Simulation summary

zinc blende GaP, As_{Ga} defect, q = +2, n_def = 1 × 10²⁰ cm⁻³, no scattering by free carriers by r2SCAN + T-matrix and Boltzmann transport (remark: this method missed its lab check on dopants that give free carriers; the defect's scattering is probably a little low) -> lattice contribution to the thermal conductivity at 200 K 124 W/(m·K), lattice contribution to the thermal conductivity at 400 K 59.1 W/(m·K), lattice contribution to the thermal conductivity at 600 K 37.5 W/(m·K)
formation of the GaCl⁻ product ion from gas-phase GaCl(NH2)⁻ by NH2 loss by ωB97M-V//ωB97X-D3(BJ) (remark: not checked against measurements) -> dissociation energy D_0 3.47 eV